formula & case & functional & remark & I$_{IR}$ per cell (E ⊥ surface) [km/mol] \\
\hline
α-cristobalite SiO$_{2}$(101) with a single-silanol density of 4.9 nm⁻² & band of the bend of CH bonded to two C and Ru (the 2nd highest in wavenumber of 6 such; one mode per cell) at the reacting site after the step O-H* + RuCpEt(CO)2 → O-Ru(C5H5)(CO)2* + C2H6, in-plane cell area of 1.6 nm² & DFT-PBEsol & not checked against measurements; the product may have lower forms & 0.0 \\